DFT results

Bi2MgCa2 (space group Cmc21, no. 36) was studied in hybrid DFT (HSE06), where its theoretical band gap equals 0.73 eV.

Within DFT (r2SCAN), TaScMg2N4 (space group P2/m, no. 10) is found to have a hole effective mass along b of 0.36 m_0, a mh* (4° from c) of 0.59 m_0 and a mh* (4° from a*) of 2.4 m_0.